Simulation summary

Within DFT (r2SCAN), the Mn-substituted Σ5 (210)[001] STGB (Al site) of CsCl-type RuAl (0.84 solute atoms per nm²) is found to have a smallest distance between an manganese atom and any ruthenium atom of 2.57 Å, a smallest distance between an manganese atom and any aluminum atom of 2.74 Å, an additional expansion perpendicular to the boundary plane vs. the clean boundary of 0.01 Å and a local magnetic moment on the Mn solute of 3.36 Bohr magnetons.